Relaxed structures from a DFT study of these cases:
- MoCl5 adsorbed on a full inhibitor layer of octylphosphonic acid (bound by OctPO3H2 → PC8H18O3* + ½ H2; 5.4 per nm²) on bare W(110)
- the reaction MoCl5 → MoCl4* + Cl* at a full inhibitor layer of octylphosphonic acid (bound by OctPO3H2 → PC8H18O3* + ½ H2; 5.4 per nm²) on bare W(110)
- the reaction [C8H18O3P]H* + MoCl5 → [C8H18O3P]MoCl4* + HCl at a full inhibitor layer of octylphosphonic acid (bound by OctPO3H2 → PC8H18O3* + ½ H2; 5.4 per nm²) on bare W(110)
- MoCl5 adsorbed on a full inhibitor layer of octylphosphonic acid (bound by OctPO3H2 → PC8H18O3* + ½ H2; 5.4 per nm²), less one molecule per cell, on bare W(110)
- the reaction [C8H18O3P]* + MoCl5 → Cl* + [C8H18O3P]MoCl4* at a full inhibitor layer of octylphosphonic acid (bound by OctPO3H2 → PC8H18O3* + ½ H2; 5.4 per nm²), less one molecule per cell, on bare W(110)
- the reaction MoCl5 → MoCl4* + Cl* at a full inhibitor layer of octylphosphonic acid (bound by OctPO3H2 → PC8H18O3* + ½ H2; 5.4 per nm²), less one molecule per cell, on bare W(110)

They can include metastable forms and reference structures, such as a clean host or a free molecule. Learned potentials proposed many of the starting structures, and made any amorphous part.

A slab (C64Cl5H144MoO24P8W84, net moment 1.6 μB), relaxed in r2SCAN+rVV10 with the first 42 atoms held:
330
Lattice="12.9382 0 0 -5.9863 11.47 0 0 0 37.5" pbc="T T F"
W 3.862 0.273 6
W 11.586 0.819 6
W 6.373 1.365 6
W 1.159 1.912 6
W 8.883 2.458 6
W 3.669 3.004 6
W -1.545 3.55 6
W 6.179 4.096 6
W 0.965 4.643 6
W 8.69 5.189 6
W 3.476 5.735 6
W -1.738 6.281 6
W 5.986 6.827 6
W 0.772 7.374 6
W 8.497 7.92 6
W 3.283 8.466 6
W -1.931 9.012 6
W 5.793 9.558 6
W 0.579 10.104 6
W -4.635 10.651 6
W 3.09 11.197 6
W 0 0 8.235
W 7.724 0.546 8.235
W 2.51 1.092 8.235
W 10.235 1.639 8.235
W 5.021 2.185 8.235
W -0.193 2.731 8.235
W 7.531 3.277 8.235
W 2.317 3.823 8.235
W 10.042 4.37 8.235
W 4.828 4.916 8.235
W -0.386 5.462 8.235
W 7.338 6.008 8.235
W 2.124 6.554 8.235
W -3.09 7.101 8.235
W 4.635 7.647 8.235
W -0.579 8.193 8.235
W 7.145 8.739 8.235
W 1.931 9.285 8.235
W -3.283 9.832 8.235
W 4.441 10.378 8.235
W -0.772 10.924 8.235
W 3.854 0.264 10.483
W 11.596 0.829 10.467
W 6.367 1.356 10.477
W 1.157 1.912 10.492
W 8.881 2.455 10.463
W 3.664 2.996 10.453
W -1.544 3.552 10.453
W 6.18 4.087 10.453
W 0.969 4.648 10.458
W 8.687 5.188 10.46
W 3.471 5.745 10.47
W -1.744 6.29 10.467
W 5.981 6.818 10.457
W 0.783 7.377 10.473
W 8.491 7.928 10.465
W 3.284 8.463 10.473
W -1.937 9.014 10.479
W 5.8 9.563 10.469
W 0.574 10.096 10.466
W -4.618 10.673 10.47
W 3.096 11.191 10.456
W 7.707 0.532 12.64
W 10.224 1.659 12.615
W 2.342 3.878 12.645
W 10.059 4.353 12.64
W 4.837 4.875 12.592
W -0.383 5.472 12.595
W 7.15 8.748 12.556
W 1.942 9.276 12.643
W 4.448 10.386 12.65
W 12.917 0.015 12.705
W 2.477 1.114 12.714
W 5.042 2.16 12.693
W -0.184 2.743 12.699
W 7.557 3.282 12.66
W 7.327 6.016 12.682
W 2.137 6.586 12.725
W -3.112 7.066 12.665
W 4.677 7.63 12.665
W -0.574 8.199 12.671
W -3.316 9.838 12.746
W -0.802 10.862 12.69
O 5.294 1.994 14.745
O 7.752 3.268 14.748
O 12.741 0.043 14.811
O 7.532 0.609 14.793
O 0.063 2.86 14.813
O 2.367 3.936 14.765
O -0.619 5.524 14.828
O 7.093 6.003 14.829
O -2.982 6.819 14.763
O -0.776 7.964 14.809
O -3.528 9.636 14.826
O 4.406 10.555 14.848
O -0.668 10.953 14.814
O 2.234 1.427 14.854
O 9.876 1.735 14.888
O 10.129 4.186 14.877
O 4.85 4.856 14.87
O 4.928 7.402 14.861
O 2.25 9.355 14.901
H 9.213 1.01 15.008
O 2.2 6.834 15.033
H 3.12 9.887 15.019
H -0.917 4.621 15.086
H 3.895 4.681 15.11
P 6.065 0.769 15.26
P 1.531 2.747 15.285
P 9.146 3.135 15.327
P 5.682 6.144 15.342
P -1.575 6.751 15.3
H 5.756 8.548 15.375
P 5.754 10.703 15.595
O 6.313 9.257 15.839
H 2.102 0.42 15.936
P 2.125 8.087 15.863
H 0.045 8.335 15.915
H -1.285 10.183 15.931
P -3.346 9.85 16.305
O 0.784 8.31 16.616
O -1.83 9.79 16.696
O -3.916 11.237 16.729
C 5.98 0.881 17.045
H 3.693 2.391 17.013
H -3.949 7.676 16.985
H 4.261 8.28 16.987
H 8.658 1.826 17.144
C 1.588 2.816 17.074
C 8.906 2.892 17.079
C 5.63 6.196 17.127
C -1.617 6.611 17.081
H 11.779 0.991 17.17
H 3.308 4.084 17.205
C 5.467 11.419 17.231
H 4.918 0.756 17.282
H 6.227 1.915 17.304
H 7.984 3.414 17.324
H -2.608 6.211 17.315
C 3.217 8.403 17.252
H 0.918 3.61 17.409
H 0.445 6.023 17.424
H 4.566 6.185 17.375
H 6.004 7.188 17.405
H -1.594 7.636 17.449
C -4.096 8.67 17.413
H 7.771 8.849 17.394
H 3.055 9.471 17.443
H 4.381 11.437 17.379
H 1.21 1.87 17.472
C 3.023 3.079 17.537
H 6.053 4.137 17.608
H -0.728 4.727 17.601
H 0.61 10.346 17.568
H 7.865 0.077 17.74
H 10.964 2.902 17.792
H 7.42 5.239 17.84
C -0.553 5.787 17.799
C 0.804 11.372 17.885
C 6.337 5.135 17.962
C 9.968 3.22 18.117
H 10.015 4.304 18.265
H 2.895 6.548 18.349
H 5.89 9.623 18.348
H 7.234 10.749 18.252
C 6.153 10.686 18.39
C 2.832 7.631 18.517
H 1.783 7.831 18.749
C -3.551 8.79 18.842
H -2.461 8.709 18.851
C 3.247 2.98 19.038
H 3.245 0.819 19.126
H 4.315 3.137 19.219
H -3.77 9.791 19.231
H 9.7 1.455 19.303
C -0.64 6.051 19.298
C 6.435 0.065 19.355
C 9.584 2.538 19.425
C 5.939 5.304 19.425
H 8.953 6.741 19.355
H 2.731 3.801 19.55
H 4.845 5.285 19.482
H -0.436 7.115 19.484
H 4.745 7.804 19.499
H -0.609 11.277 19.494
H 6.523 1.126 19.627
H 8.514 2.699 19.596
H -1.673 5.885 19.632
H 1.766 1.549 19.729
C 2.858 1.667 19.707
C 3.692 8.021 19.71
H 6.237 6.303 19.762
C 8.797 7.745 19.778
H 7.711 7.887 19.835
C 5.806 11.211 19.778
H 12.09 0.794 19.865
H 0.143 4.138 19.876
H 1.334 5.424 19.863
H 3.627 9.105 19.858
H 4.72 11.185 19.929
H 6.34 3.267 20.027
C 0.296 5.195 20.133
H 1.193 9.651 20.103
H 2.36 10.971 20.153
C 1.301 10.723 20.315
C 6.49 4.285 20.412
H 11.421 2.831 20.522
H 7.573 4.42 20.524
C 10.345 3.004 20.65
H -5.379 10.352 20.681
H 10.226 4.09 20.758
H 3.286 6.225 20.825
H 6.123 9.355 20.812
C 6.48 10.391 20.873
C 3.26 7.311 20.983
C 3.408 1.629 21.125
H 4.495 1.779 21.082
H -2.467 7.636 21.131
H 2.21 7.558 21.188
C -3.55 7.805 21.181
H -2.425 10.968 21.364
H 4.726 4.269 21.627
C 0.108 5.374 21.634
H -3.676 8.818 21.582
H 3.011 2.484 21.687
H 8.873 5.788 21.74
H 9.952 1.23 21.797
C 5.805 4.424 21.766
C 0.938 11.015 21.763
C 3.131 0.356 21.902
H 6.956 0.632 21.906
C 9.86 2.317 21.917
H -0.953 5.241 21.883
H 0.356 6.403 21.924
H -0.099 10.714 21.946
H 2.05 0.174 21.954
H 8.789 2.512 22.039
H 5.146 7.38 22.012
H 0.674 3.369 22.143
H 5.917 5.456 22.114
C 8.757 6.806 22.14
H 1.998 4.517 22.208
H 7.675 6.993 22.186
C 4.1 7.652 22.203
C 6.252 10.912 22.286
H 12.67 0.448 22.377
H 4.095 8.736 22.362
H 6.247 2.451 22.523
C 0.934 4.392 22.454
H 2.892 10.584 22.536
H 5.176 11.029 22.47
H 1.734 9.281 22.774
C 1.846 10.372 22.799
C 6.302 3.493 22.861
H -1.271 2.507 23.071
H 7.358 3.7 23.064
H -5.065 9.749 23.09
C 10.604 2.755 23.17
C 3.708 0.416 23.311
H 4.751 0.747 23.252
H 10.557 3.848 23.256
H 3.565 5.867 23.28
H 6.294 9.051 23.366
C 6.841 10.001 23.358
H -2.529 6.649 23.518
C 3.602 6.949 23.458
C 9.332 6.86 23.548
H -1.827 9.774 23.477
H 2.566 7.256 23.653
H 3.181 1.187 23.882
H 4.448 3.434 23.92
H -3.696 7.881 23.937
C 0.74 4.529 23.958
C -2.35 10.556 24.036
C 5.497 3.659 24.142
H 7.66 0.504 24.204
H -0.329 4.535 24.19
H 8.807 4.868 24.163
H -3.386 10.238 24.157
C 1.576 10.883 24.207
H 10.049 1.033 24.314
H 1.113 5.501 24.293
C 10.053 2.122 24.438
H 1.063 2.436 24.423
H 5.525 4.713 24.432
C 8.652 5.896 24.511
H 7.568 6.066 24.481
H 5.474 6.897 24.512
H 0.54 10.664 24.486
H 9.001 2.411 24.552
H 2.506 3.439 24.583
C 1.425 3.421 24.74
C 4.441 7.22 24.697
H 0.488 0.045 24.76
C 6.813 10.614 24.753
H 4.493 8.3 24.869
H 3.557 10.471 24.985
H -1.901 10.605 25.028
H 5.796 10.956 24.975
H 5.915 1.737 25.076
Cl -0.278 7.916 25.109
C 2.51 10.288 25.245
C 5.971 2.803 25.306
H 2.373 9.207 25.318
H -1.071 2.158 25.624
H 7.007 3.035 25.568
C 10.83 2.496 25.691
H -4.629 9.341 25.686
H 1.243 3.522 25.81
H 10.849 3.577 25.844
H 3.845 5.444 25.796
C 7.276 9.657 25.844
C 9.156 6.036 25.939
C 3.883 6.528 25.932
H 6.655 8.759 25.868
H -2.702 5.882 25.994
H 2.864 6.86 26.138
H 5.362 2.977 26.195
H 2.327 10.708 26.235
H 8.947 7.034 26.327
H 10.391 2.043 26.581
H 8.684 5.314 26.608
H 4.483 6.734 26.82
H 7.228 10.123 26.829
Cl -0.477 10.358 27.281
Cl -0.029 5.663 27.399
Mo -0.257 8.01 27.391
Cl 1.685 8.234 28.489
Cl -2.157 7.873 28.57

A slab (C64Cl5H144MoO24P8W84, net moment 1.6 μB), relaxed in r2SCAN+rVV10 with the first 42 atoms held:
330
Lattice="12.9382 0 0 -5.9863 11.47 0 0 0 37.5" pbc="T T F"
W 3.862 0.273 6
W 11.586 0.819 6
W 6.373 1.365 6
W 1.159 1.912 6
W 8.883 2.458 6
W 3.669 3.004 6
W -1.545 3.55 6
W 6.179 4.096 6
W 0.965 4.643 6
W 8.69 5.189 6
W 3.476 5.735 6
W -1.738 6.281 6
W 5.986 6.827 6
W 0.772 7.374 6
W 8.497 7.92 6
W 3.283 8.466 6
W -1.931 9.012 6
W 5.793 9.558 6
W 0.579 10.104 6
W -4.635 10.651 6
W 3.09 11.197 6
W 0 0 8.235
W 7.724 0.546 8.235
W 2.51 1.092 8.235
W 10.235 1.639 8.235
W 5.021 2.185 8.235
W -0.193 2.731 8.235
W 7.531 3.277 8.235
W 2.317 3.823 8.235
W 10.042 4.37 8.235
W 4.828 4.916 8.235
W -0.386 5.462 8.235
W 7.338 6.008 8.235
W 2.124 6.554 8.235
W -3.09 7.101 8.235
W 4.635 7.647 8.235
W -0.579 8.193 8.235
W 7.145 8.739 8.235
W 1.931 9.285 8.235
W -3.283 9.832 8.235
W 4.441 10.378 8.235
W -0.772 10.924 8.235
W 3.853 0.266 10.485
W 11.596 0.824 10.466
W 6.365 1.36 10.478
W 1.155 1.906 10.485
W 8.882 2.453 10.463
W 3.668 3.004 10.455
W -1.542 3.548 10.454
W 6.179 4.091 10.461
W 0.968 4.652 10.453
W 8.69 5.185 10.458
W 3.475 5.751 10.47
W -1.742 6.289 10.465
W 5.977 6.812 10.464
W 0.782 7.379 10.472
W 8.49 7.924 10.465
W 3.281 8.465 10.472
W -1.938 9.014 10.478
W 5.8 9.559 10.471
W 0.572 10.098 10.466
W -4.621 10.668 10.469
W 3.096 11.192 10.455
W 7.706 0.532 12.641
W 10.226 1.654 12.616
W 2.332 3.876 12.589
W 10.063 4.35 12.637
W -0.381 5.473 12.593
W 7.151 8.747 12.558
W 1.942 9.28 12.643
W 4.45 10.384 12.649
W 12.921 0.014 12.706
W 2.479 1.108 12.693
W 5.043 2.169 12.699
W -0.181 2.737 12.682
W 7.56 3.283 12.662
W 4.824 4.875 12.656
W 7.33 6.014 12.695
W 2.133 6.593 12.728
W -3.107 7.064 12.661
W 4.674 7.627 12.673
W -0.575 8.201 12.669
W -3.315 9.835 12.745
W -0.802 10.864 12.689
O 12.749 0.04 14.818
O 7.532 0.608 14.793
O 5.293 1.99 14.754
O 0.089 2.864 14.84
O 7.759 3.272 14.751
O 2.325 3.965 14.825
O 4.822 4.896 14.81
O -0.64 5.517 14.832
O 7.117 6.05 14.787
O -2.98 6.828 14.763
O 4.958 7.421 14.83
O -0.767 7.967 14.808
O -3.531 9.638 14.829
O 4.416 10.545 14.84
O -0.669 10.949 14.817
O 2.277 1.435 14.884
O 9.88 1.728 14.885
O 10.139 4.176 14.887
O 2.259 9.354 14.899
H 9.22 1 15.008
O 2.184 6.835 15.009
H 3.137 9.879 15.015
H 3.266 4.159 15.092
H -1.038 4.642 15.057
P 6.066 0.763 15.265
P 1.508 2.676 15.348
P 9.151 3.126 15.331
P 5.668 6.091 15.279
P -1.573 6.762 15.3
H 5.755 8.496 15.35
P 5.769 10.672 15.589
O 6.332 9.231 15.803
P 2.132 8.08 15.852
H 0.056 8.337 15.919
H -1.283 10.169 15.926
H 2.124 0.383 15.983
P -3.34 9.819 16.31
O 0.796 8.306 16.616
O -1.823 9.764 16.691
O -3.906 11.206 16.761
H -3.95 7.644 16.983
H 4.274 8.241 16.965
C 5.988 0.865 17.051
H 8.676 1.801 17.138
H 3.679 2.261 17.068
C 1.596 2.779 17.128
C 8.913 2.87 17.081
C 5.644 6.172 17.07
C -1.61 6.61 17.082
H 11.756 0.956 17.173
H 3.385 3.979 17.2
C 3.234 8.376 17.235
C 5.47 11.375 17.23
H 4.927 0.727 17.29
H 6.223 1.902 17.315
H 7.987 3.383 17.331
H -2.6 6.209 17.315
H 4.583 6.165 17.327
H 6.028 7.162 17.342
H 0.451 6.016 17.42
C -4.095 8.638 17.409
H 7.772 8.82 17.38
H 3.083 9.446 17.431
H 4.383 11.37 17.38
H 1.198 1.849 17.544
H 0.953 3.598 17.454
H -1.584 7.631 17.462
C 3.048 3 17.566
H 6.066 4.115 17.558
H -0.724 4.718 17.583
H 0.635 10.335 17.572
H 7.876 0.078 17.764
H 10.971 2.89 17.795
H 7.432 5.217 17.792
C -0.547 5.777 17.791
C 6.348 5.114 17.911
C 0.815 11.361 17.895
C 9.972 3.199 18.121
H 7.25 10.736 18.249
H 10.012 4.282 18.276
H 2.921 6.524 18.336
H 5.923 9.59 18.349
C 6.17 10.656 18.389
C 2.845 7.606 18.5
H 1.793 7.8 18.726
C -3.557 8.763 18.841
H -2.466 8.694 18.856
C 3.278 2.948 19.068
H 3.144 0.794 19.243
H 4.355 3.061 19.232
H -3.791 9.761 19.23
H 9.724 1.423 19.295
C -0.637 6.03 19.292
C 6.424 0.049 19.361
C 9.591 2.503 19.422
H 4.854 5.258 19.43
C 5.948 5.289 19.374
H 8.974 6.709 19.361
H 2.809 3.815 19.548
H -0.435 7.092 19.485
H 4.749 7.799 19.495
H -0.62 11.248 19.481
H 6.493 1.11 19.634
H 8.518 2.648 19.59
H -1.671 5.862 19.622
H 6.231 6.295 19.7
C 3.693 8.01 19.696
C 2.829 1.688 19.798
C 8.799 7.712 19.777
H 7.71 7.836 19.823
H 3.619 9.095 19.837
C 5.816 11.18 19.776
H 12.062 0.773 19.855
H 1.733 1.644 19.861
H 0.142 4.114 19.877
H 1.334 5.401 19.871
H 4.732 11.116 19.933
H 6.359 3.264 20.019
C 0.294 5.172 20.132
H 1.2 9.645 20.118
H 2.337 10.988 20.212
C 1.279 10.718 20.339
C 6.51 4.292 20.378
H 11.418 2.823 20.53
H 7.593 4.43 20.478
C 10.338 2.974 20.654
H -5.329 10.455 20.72
H 10.197 4.058 20.769
H 3.299 6.219 20.822
H 6.262 9.331 20.774
C 6.525 10.392 20.874
C 3.255 7.306 20.97
H 4.521 1.677 21.108
H -2.475 7.637 21.144
C 3.427 1.683 21.199
H 2.199 7.54 21.159
C -3.561 7.792 21.184
H 4.753 4.322 21.603
C 0.091 5.357 21.631
H -3.707 8.806 21.575
H -2.749 11.049 21.639
H 3.175 2.63 21.691
C 5.834 4.464 21.733
H 10.001 1.187 21.798
H 8.891 5.774 21.768
C 0.864 10.995 21.777
H 6.842 0.613 21.92
C 9.862 2.268 21.914
H -0.97 5.21 21.871
H 0.32 6.393 21.913
H -0.171 10.662 21.927
H 8.781 2.42 22.021
H 5.127 7.415 22.018
C 3.005 0.546 22.11
H 5.961 5.503 22.058
H 0.696 3.368 22.166
H 1.991 4.549 22.242
C 8.754 6.796 22.151
H 7.668 6.964 22.181
C 4.075 7.672 22.195
H 1.916 0.568 22.252
H 4.05 8.757 22.344
C 6.199 10.846 22.29
H 12.492 0.423 22.422
H 5.112 10.831 22.439
H 6.215 2.501 22.55
C 0.926 4.401 22.47
H 2.806 10.617 22.607
C 6.323 3.551 22.847
H 1.674 9.287 22.821
C 1.758 10.381 22.842
H 7.391 3.72 23.018
H -1.293 2.539 23.088
C 10.57 2.739 23.175
H -4.999 9.95 23.189
H 4.784 0.625 23.302
H 10.475 3.83 23.26
H 3.57 5.888 23.286
H 6.504 8.947 23.253
C 6.857 9.98 23.358
C 3.702 0.641 23.461
H -2.548 6.677 23.55
C 3.577 6.973 23.451
C 9.313 6.885 23.563
H 2.531 7.256 23.63
H 3.478 1.618 23.901
H 4.492 3.641 23.947
H -3.725 7.915 23.927
C 0.702 4.549 23.969
H -2.533 10.025 23.998
C 5.559 3.798 24.141
H 7.515 0.518 24.235
H -0.37 4.507 24.185
H 8.767 4.908 24.211
C 1.44 10.896 24.239
H 10.092 0.995 24.32
H 1.023 5.542 24.296
C 10.034 2.083 24.437
H 5.661 4.854 24.408
C -2.683 11.018 24.433
H 8.967 2.316 24.532
H 1.13 2.478 24.462
C 8.624 5.944 24.542
H 7.543 6.125 24.508
H 5.44 6.995 24.515
H 0.399 10.669 24.49
H 2.509 3.566 24.647
C 4.396 7.283 24.694
H -3.734 11.115 24.705
C 1.427 3.485 24.777
C 6.58 10.461 24.777
H 0.025 0.007 24.898
H 4.408 8.365 24.858
H 5.497 10.55 24.919
H 5.875 1.872 25.103
H 3.399 10.524 25.083
Cl -0.505 8.05 25.155
C 6.001 2.936 25.314
C 2.35 10.313 25.306
H 2.237 9.228 25.364
H -2.097 11.058 25.352
H -1.112 2.236 25.648
H 7.053 3.11 25.553
C 10.77 2.507 25.699
H 1.215 3.586 25.842
H 10.719 3.589 25.846
H 3.882 5.491 25.806
H 6.747 8.536 25.759
H -4.695 9.467 25.764
C 7.157 9.545 25.848
C 3.859 6.577 25.93
H -2.734 5.916 26.028
C 9.129 6.099 25.967
H 2.821 6.856 26.121
H 5.421 3.163 26.21
H 8.949 7.111 26.335
H 2.124 10.72 26.292
H 10.347 2.032 26.585
H 8.635 5.404 26.65
H 4.435 6.825 26.823
H 6.93 9.91 26.85
Cl -0.091 5.706 27.334
Mo -0.348 8.049 27.436
Cl -0.576 10.394 27.435
Cl 1.64 8.238 28.459
Cl -2.185 7.838 28.695

A slab (C64Cl5H144MoO24P8W84, net moment 1.1 μB), relaxed in r2SCAN+rVV10 with the first 42 atoms held:
330
Lattice="12.9382 0 0 -5.9863 11.47 0 0 0 37.5" pbc="T T F"
W 3.862 0.273 6
W 11.586 0.819 6
W 6.373 1.365 6
W 1.159 1.912 6
W 8.883 2.458 6
W 3.669 3.004 6
W -1.545 3.55 6
W 6.179 4.096 6
W 0.965 4.643 6
W 8.69 5.189 6
W 3.476 5.735 6
W -1.738 6.281 6
W 5.986 6.827 6
W 0.772 7.374 6
W 8.497 7.92 6
W 3.283 8.466 6
W -1.931 9.012 6
W 5.793 9.558 6
W 0.579 10.104 6
W -4.635 10.651 6
W 3.09 11.197 6
W 0 0 8.235
W 7.724 0.546 8.235
W 2.51 1.092 8.235
W 10.235 1.639 8.235
W 5.021 2.185 8.235
W -0.193 2.731 8.235
W 7.531 3.277 8.235
W 2.317 3.823 8.235
W 10.042 4.37 8.235
W 4.828 4.916 8.235
W -0.386 5.462 8.235
W 7.338 6.008 8.235
W 2.124 6.554 8.235
W -3.09 7.101 8.235
W 4.635 7.647 8.235
W -0.579 8.193 8.235
W 7.145 8.739 8.235
W 1.931 9.285 8.235
W -3.283 9.832 8.235
W 4.441 10.378 8.235
W -0.772 10.924 8.235
W 11.604 0.828 10.444
W 3.677 3.013 10.424
W -1.546 3.538 10.445
W 6.174 4.1 10.447
W 0.964 4.646 10.444
W 8.495 7.904 10.445
W 3.854 0.275 10.496
W 6.373 1.353 10.483
W 1.163 1.895 10.507
W 8.88 2.449 10.46
W 8.697 5.191 10.464
W 3.48 5.755 10.493
W -1.727 6.279 10.463
W 5.972 6.831 10.485
W 0.777 7.378 10.464
W 3.274 8.453 10.479
W -1.929 8.993 10.47
W 5.781 9.57 10.455
W 0.576 10.092 10.482
W -4.628 10.646 10.513
W 3.086 11.2 10.459
W 4.4 10.371 12.536
W 10.201 1.626 12.636
W 7.564 3.271 12.642
W 2.305 3.897 12.588
W 10.063 4.334 12.638
W -0.379 5.483 12.579
W 7.082 8.703 12.636
W 1.925 9.298 12.645
W 7.672 0.513 12.705
W 2.518 1.237 12.742
W 5.044 2.202 12.67
W -0.214 2.733 12.667
W 4.841 4.882 12.698
W 7.37 5.987 12.674
W 2.148 6.58 12.675
W -3.042 7.064 12.723
W -0.547 8.211 12.701
W -3.304 9.693 12.661
W -0.819 10.878 12.707
W 12.807 0.03 12.762
W 4.601 7.676 12.758
Cl -4.227 11.099 14.318
O 1.994 4.291 14.54
O 7.764 3.144 14.644
O 3.428 7.044 14.552
O 9.847 1.663 14.696
O 5.273 2.087 14.652
O 12.126 0.062 14.771
O 0.06 2.806 14.77
O 10.081 4.136 14.804
O 4.645 4.873 14.791
O -2.752 6.788 14.84
O -0.538 7.98 14.832
O -0.899 11.051 14.77
O 7.343 0.55 14.948
O -0.637 5.479 14.947
Mo 8.424 7.892 14.924
Cl 6.016 8.674 14.86
O 2.513 1.925 14.961
Cl 7.369 5.788 15.029
H -1.296 4.73 15.052
P 9.177 2.958 15.223
H 1.742 10.548 15.227
P 5.841 0.82 15.305
P 1.539 3.03 15.301
O 1.968 9.562 15.35
P -1.321 6.847 15.453
P 3.969 5.986 15.583
H 9.677 0.171 15.764
H -0.824 2.25 15.837
P 11.707 0.214 16.204
Cl -3.028 9.444 16.218
H -0.548 9.647 16.198
O 4.254 11.147 16.402
O 2.787 5.519 16.478
O 11.7 1.721 16.61
H 2.182 6.326 16.638
H 5.87 7.153 16.631
P 1.464 9.008 16.747
O 1.427 7.533 16.782
C 4.987 6.611 16.916
C 5.458 1.16 17.038
H 5.292 2.242 16.998
C 8.898 2.849 16.991
O 0.044 9.67 16.986
H 6.88 9.798 17.019
H 7.807 2.859 17.071
C 1.298 3.257 17.063
H 0.956 4.289 17.144
H 4.457 0.727 17.169
C -1.494 6.851 17.23
H 9.256 1.877 17.335
H 0.438 2.641 17.315
H -5.216 11.299 17.335
H 9.193 4.929 17.448
H -2.548 6.604 17.383
H 4.327 7.307 17.447
Cl 8.03 7.415 17.431
C 6.735 10.82 17.373
H 4.914 4.497 17.475
H -1.448 7.917 17.451
H 3.344 3.372 17.806
H 6.446 5.29 17.773
C 5.363 5.426 17.836
H 3.49 9.286 17.844
H 10.559 3.881 17.859
C 9.468 3.955 17.861
H 0.411 6.045 17.937
H 7.38 1.108 18.037
H 2.543 10.738 17.972
C 2.377 2.964 18.104
C 2.484 9.654 18.068
C 6.34 0.85 18.24
H 2.491 1.883 18.223
C -0.623 6.112 18.254
H -0.989 5.097 18.418
H 0.341 11.262 18.473
H -4.059 8.589 18.808
H -1.332 10.076 18.818
C 6.223 10.805 18.813
H 5.264 10.283 18.854
H -0.065 1.363 19.096
H 11.13 1.176 19.215
H 5.917 2.697 19.255
C 8.936 3.846 19.286
H 7.841 3.917 19.263
H 2.02 4.684 19.331
C 4.956 5.644 19.288
H 3.882 5.872 19.332
H -0.311 7.933 19.293
C 1.932 3.595 19.427
H 6.933 10.2 19.382
C 12.087 0.705 19.478
C 5.861 1.62 19.46
C -0.712 6.944 19.528
H 5.623 7.695 19.504
C 2.078 9.269 19.493
O -3.692 11.357 19.455
H 4.803 1.392 19.633
H 0.86 3.401 19.569
H 2.06 8.179 19.598
H 9.172 2.851 19.685
O -3.757 8.78 19.732
H 1.062 9.619 19.702
H 5.087 4.705 19.837
H 9.308 5.901 19.799
H -1.766 7.118 19.767
O -1.524 10.032 19.768
H 6.818 6.499 19.927
C 5.748 6.726 20.005
P -3.09 10.164 20.081
C 9.492 4.906 20.222
H -2.359 4.788 20.286
H 3.165 10.948 20.288
H 4.026 9.425 20.405
H 7.738 1.392 20.492
H 3.753 3.191 20.513
C 3.036 9.882 20.516
H 1.066 6.321 20.582
C 6.667 1.292 20.707
C 2.673 3.128 20.676
H 2.449 2.068 20.844
C -0.007 6.44 20.771
H 6.501 0.24 20.969
C 12.231 0.607 20.988
H -0.374 5.444 21.054
H 0.341 0.372 21.206
H -0.65 2.746 21.267
H 5.652 11.235 21.363
C 5.367 6.851 21.474
H 10.74 2.013 21.648
H 6.428 3.229 21.6
C 8.91 4.836 21.627
H 7.836 5.066 21.594
H 4.313 7.153 21.563
H 0.166 8.403 21.616
C 11.826 1.867 21.738
H 2.591 5.002 21.725
H 6.16 8.83 21.78
C 6.308 2.177 21.889
C 2.308 3.956 21.905
C -0.223 7.423 21.915
C -3.159 10.056 21.867
H 8.99 3.807 22.002
H 1.218 3.961 22.033
H 5.435 5.862 21.95
C 2.575 9.736 21.96
H 5.246 2.047 22.12
H 7.302 7.544 22.09
H -1.299 7.567 22.055
H -2.968 9.012 22.129
H 1.55 10.114 22.054
H -4.211 10.244 22.113
H -3.414 6.803 22.229
C 6.251 7.831 22.23
H 2.531 8.672 22.228
H 3.644 0.535 22.331
H -1.206 10.677 22.523
H -2.261 5.538 22.611
C 9.606 5.773 22.601
H 9.47 0.071 22.695
C -2.251 10.97 22.677
H 8.198 1.977 22.905
H 4.496 10.121 22.854
C 3.463 10.474 22.953
C 7.127 1.903 23.14
H 4.044 3.498 23.093
H 1.47 6.836 23.112
C -0.726 1.814 23.21
C 2.954 3.492 23.204
C 0.394 7.012 23.239
H 0.369 1.776 23.293
H 2.672 2.448 23.403
H 6.961 0.868 23.464
H 11.841 0.879 23.647
H -0.876 3.922 23.587
H -0.025 6.047 23.556
C 5.947 7.914 23.719
H 10.591 3.029 23.905
H 6.941 3.883 23.942
H 4.903 8.214 23.865
C -1.257 2.988 24.019
C 9.067 5.694 24.021
H 8.023 6.024 24.032
H 0.629 8.991 24.021
H 6.786 9.889 24.026
H 2.929 5.376 24.231
H 6.032 6.914 24.162
C -2.605 10.881 24.158
C 6.795 2.852 24.282
H 9.057 4.648 24.339
C 0.175 8.046 24.334
H 7.919 8.574 24.317
H -3.607 11.302 24.313
C 2.571 4.354 24.401
H -0.897 8.245 24.429
C 6.877 8.88 24.439
H -2.678 9.824 24.443
C 3.02 10.31 24.4
H 5.731 2.763 24.518
H 1.48 4.425 24.456
H 1.984 10.654 24.51
H -3.024 7.561 24.729
H 3.008 9.244 24.659
H 4.457 1.158 24.791
H -0.616 11.135 24.925
C -3.058 6.507 25.016
C 4.374 0.103 25.075
H -2.027 6.147 25.059
H 9.843 0.661 25.159
H 8.684 2.707 25.345
H 4.935 10.754 25.269
C 3.892 11.062 25.395
C 7.613 2.592 25.537
C -0.894 2.916 25.496
H 6.668 8.936 25.51
H 0.19 2.887 25.632
H 1.808 7.405 25.611
C 3.117 3.838 25.725
H 4.21 3.836 25.729
C 0.739 7.622 25.682
H 7.455 1.573 25.898
H 2.786 2.812 25.912
H 11.632 2.015 25.956
H -1.277 3.777 26.048
H 9.461 6.452 26.023
H 0.248 6.714 26.044
H 7.346 3.276 26.346
H 0.607 8.398 26.439
C 3.996 0.002 26.546
H 2.783 4.453 26.563
H 3.003 0.445 26.697
H -2.086 10.414 26.824
C 3.465 10.834 26.838
H 2.427 11.14 26.994
H 3.536 9.776 27.103
H 5.115 1.73 27.163
H 5.986 0.218 27.325
C 5 0.681 27.465
H 4.085 11.397 27.539
C 4.626 0.62 28.939
H 3.647 1.091 29.082
H -1.48 11.043 29.238
H 5.77 2.35 29.567
H 6.639 0.825 29.717
C 5.659 1.296 29.83
H 5.383 1.243 30.884
